DFT results

Ta<sub>4</sub>CoSi (I422, no. 97) was studied in DFT-PBEsol, where its density of states within about 0.4 eV of the Fermi level equals 0.833 states/eV per atom, its highest zone-centre vibration of the computed cell equals 429.0 cm⁻¹ and its energy of mixing from Ta2Si and Ta2Co in the I4/mcm structure equals -30.93 meV/atom.

GaAl<sub>7</sub>N<sub>4</sub>As<sub>4</sub> (R3m, no. 160) was studied in DFT-PBEsol, where its density of states within about 0.4 eV of the Fermi level equals 0.152 states/eV per atom.

Within DFT-r2SCAN, V<sub>2</sub>IrRh<sub>5</sub> (I4/mmm, no. 139) is found to have a density of states within about 0.4 eV of the Fermi level of 0.655 states/eV per atom, a highest zone-centre vibration of the computed cell of 282.4 cm⁻¹ and an energy of mixing from VIr3 and VRh3 in the Pm-3m structure of -4.740 meV/atom.

Within DFT-HSE06, Ta2ZrN3 (P63/mmc) is found to have a density of states within about 0.4 eV of the Fermi level of 0.282 states/eV per atom.

Fe<sub>3</sub>N<sub>2</sub> (I4/mmm, no. 139) (-0.75% uniaxial strain along [100]) was studied in WC (remark: not the ground state), where its density of states within about 0.4 eV of the Fermi level equals 1.177 states/eV per atom and its largest spin moment on one atom equals 2.346 μB.

Within DFT-HSE06, Mg<sub>6</sub>IrRh<sub>2</sub>Cu<sub>3</sub> (C2/m, no. 12) (at 6 GPa) is found to have a density of states within about 0.4 eV of the Fermi level of 0.258 states/eV per atom.

Lu<sub>3</sub>Pd<sub>6</sub>Ag<sub>2</sub>Au (C2/m, no. 12) was studied in AM05, where its density of states within about 0.4 eV of the Fermi level equals 0.325 states/eV per atom.

cubic Laves phase TaCo<sub>2</sub> was studied in mBEEF, where its density of states within about 0.4 eV of the Fermi level equals 0.931 states/eV per atom, its spin polarisation near the Fermi level equals 19.07 % and its largest spin moment on one atom equals 1.340 μB.